Calculated properties

According to HSE06-D3(BJ)//r2SCAN+rVV10, the reaction O-H* + Ru(tmm)(CO)3 → O-Ru(CO)3(tmm·H)* (Ru(tmm)(CO)3 = tricarbonyl(trimethylenemethane)ruthenium) at a full inhibitor layer of butylphosphonic acid (bound by BuPO3H2 + OH* → PC4H10O3* + H2O; 3.4 per nm²) on amorphous SiO2 with 4.1 OH per nm² (1.45 nm² cell) (remark: not checked against measurements; a structure isn't fully relaxed; from a constrained structure, not a true saddle; one patch of a glass that a learned potential made; the slab has a lower form) has a TS energy relative to separated reactants of 3.29 eV, an activation energy from the adsorbed state of 4.04 eV and a transition-state destabilization by the inhibitor (positive if raised), inhibited minus uninhibited surface at their respective best sites of 3.17 eV.